{"compound": "Ge5Se7", "space_group": "C2/m", "method": "r²SCAN+rVV10", "bulk modulus [GPa]": 32}